DFT-PBEsol predicts that CaAgTeF in P4/nmm has a volume of 20 Å^3/atom.